Computed values

| compound | system | theory | remark | In 3d chemical shift in binding energy, referenced to the average of all In sites in the defect-free film [eV] |
|---|---|---|---|---|
| InGaZnO4 (amorphous, quench rate = 3 K/ps) | In atom (neighbours O at 2.04, 2.09, 2.11, 2.18 and 2.27 Å; nearest metal Ga at 2.84 Å), defect-free, quenched sample 1 | HSE06 ΔSCF on r2SCAN geometries | not checked against measurements; a learned potential made the glass | 0.19 |